CrB(010)/BaF2(111) was studied in r2SCAN+rVV10, where its closest atomic contact across the interface equals 2.13 Å and its interface dipole equals 2.10 eV.

Within r2SCAN+rVV10, cubic NbN(100)/AlO2H(100), coincidence cell 2 is found to have a closest atomic contact across the interface of 1.51 Å and an interface dipole of 0.355 eV.